Calculated properties

* C₉H₃Cl₂NO₂S (C2/c): r2SCAN+D3(BJ) (remark: doubtful) hole mass (harmonic mean over directions) 5.571 m_e
* Au₂Al₂SeS₃ (C2), cell parameters taken from Ag₂Al₂SeS₃: DFT-PBEsol (remark: doubtful) hole mass (harmonic mean over directions) 0.605 m_e
* Cd₄ZnSTe₄ (R3m): DFT-r2SCAN hole mass (harmonic mean over directions) 0.251 m_e, shear modulus (Hill average) 15.98 GPa, Young's modulus (Hill average) 42.81 GPa, elastic constant C11 69.09 GPa, elastic constant C12 32.52 GPa
* ilmenite-type ZnSnO3 (R-3), -1% uniaxial strain along [0001]: DFT (LDA) hole mass (harmonic mean over directions) 2.123 m_e
* CaSbAsO₆ (P3̄1m): mBJ (remark: doubtful) hole mass (harmonic mean over directions) 5.573 m_e
* Cd₃Zn₂Se₂Te₃ (Imm2): DFT-r2SCAN hole mass (harmonic mean over directions) 0.237 m_e
* GaAl₅SbAs₅ (Pmm2), [100], [010] shear strain component = +1.5%: PBEsol+D3(BJ) hole mass (harmonic mean over directions) 0.223 m_e
* YScGaN₃ (Imm2), at 7.5 gigapascals: DFT-PBEsol hole mass (harmonic mean over directions) 0.454 m_e